DFT results

Crystal, Symmetry, Case, Functional, Remark, Result
ZnBeO2, P42/mmc, -, r2SCAN+rVV10, -, mean atomic volume 10.5 Å³/atom
Li2Mn2CoRhSb2, P-4m2, -, r2SCAN, -, shear elastic modulus 53 GPa; modulus of elasticity in tension 137 GPa
RbMn2AsTe, I4mm, -, r2SCAN+rVV10, -, net spin moment 0.00 μB per atom
RbTiTe2, R-3m, -, r2SCAN, the magnetic order is undecided, net spin moment 0.25 μB per atom
ScIrO4, P2_1/c, -, a test of r2SCAN's magnetic order (no splitting calculated), not an altermagnet, average altermagnetic spin splitting (HSE06) 0.000 eV
FePd2Au(112) surface, I4/mmm, -, r2SCAN, -, surface energy 1.44 J/m^2
BaNi9, P-3, -, r2SCAN, -, E_form 0.04 eV/atom
BaLa2MnO6, C2/m, -, r2SCAN+U, -, crystal density 5.78 g/cm³; E_compound − E_competing phases 158 meV/atom
CuFe(CO3)2, C2/m, -, r2SCAN+U+rVV10, -, net spin moment 0.00 μB per atom
Mn2GeWO6, R3, -, r2SCAN+U, -, net spin moment 0.00 μB per atom
Mg3RhO6, Ia-3, -, r2SCAN, -, crystal density 4.28 g/cm³; E_compound − E_competing phases 138 meV/atom; cohesive energy per atom 4.70 eV/atom
Cu6Ga3P10, P-4m2, no spin, r2SCAN+rVV10, -, crystal density 4.78 g/cm³; cohesive energy per atom 3.76 eV/atom; total DOS at the Fermi energy 0.239 per eV per atom
SrBiCoSbO6, P2_1, -, r2SCAN+U, -, calculated minimum direct band gap 3.33 eV
Nb2W3Mo4, P-3m1, (10-10) surface, r2SCAN, -, electron work function 3.96 eV
NiInO3, Pnma, -, r2SCAN+U, -, E_form -1.40 eV/atom
tetradymite-type Bi2Te2Se, -, -, r2SCAN+rVV10, -, net spin moment 0.00 μB per atom
CoRhPd2, P-6m2, -, r2SCAN, -, largest atom-resolved magnetic moment 2.24 Bohr magnetons; volume magnetization μ_0M 0.82 T; abs(P(E_F)) 62 %; magnetic energy difference ΔE = E_other − E_FM (lowest-energy other order) 64 meV per magnetic atom
CuFe2GeC2O4F12(100) surface, C2/c, -, r2SCAN+rVV10, -, ionization energy 8.89 eV
Li3In3Sn5, P-42m, -, G₀W₀@HSE06 with spin-orbit coupling, -, G0W0 class margin 0.06 eV
TeS2 (tellurium disulfide), P-3m1, no spin, r2SCAN+rVV10, -, crystal density 4.32 g/cm³; cohesive energy per atom 2.80 eV/atom
Rb2K2ZrPo4, P2_1/c, -, r2SCAN, -, net spin moment 0.00 μB per atom
Ba3Tc2O7, I4/mmm, -, r2SCAN, -, net spin moment 0.00 μB per atom
Ba5Bi2O2, P4/mmm, (101) surface, r2SCAN+rVV10, -, surface energy 0.60 J/m^2
Sn4O(PO4)2, I-42m, -, r2SCAN+rVV10, -, crystal density 4.46 g/cm³; E_compound − E_competing phases 122 meV/atom; cohesive energy per atom 4.94 eV/atom